First-principles data

## SbPO4 (space group P21/m), (010) surface, 7.3 Å film
DFT (PBEsol) results
mean distance to the closest neighbouring atom: 1.647 Å
slab thickness between the outermost nuclei: 5.745 Å
smallest interatomic separation: 1.530 Å

## triclinic B3InP2As2 (space group P1)
DFT (PBEsol) results
atomic volume: 15.4 Å³ per atom

## Mo3Ru6Co (space group P3m1), Cr substituting for Mo (site 1 of 3), 16.7% Cr
r2SCAN meta-GGA results
remark: doubtful
M_tot per cell: 5.887 μ_B

## cubic SnCuMg (space group F-43m)
DFT (PBEsol) results
density of states within about 0.4 eV of the Fermi energy: 0.326 states/eV per atom

## Zn2SSe (space group R3m), neutral Se vacancy, 28-atom cell
PBE0@PBE results
calculated max. energy gap near E_F: 3.737 eV
calculated E_LUMO − E_HOMO: 3.737 eV

## triclinic Zn6STe5 (space group P1)
Stillinger-Weber (force field) results
atomic volume: 26.8 Å³ per atom

## orthorhombic TiSi (titanium monosilicide) (space group Cmmm), (010) face, slab thickness = 10.3 Å
DFT (PBE) results
remark: doubtful: it includes the strain energy of another functional's geometry
γ_surf: 1.11 J m⁻²

## Li4Mg2Ag8ZnCd (space group P2/m)
DFT (PBE) results
ΔE_f: -0.21 eV/atom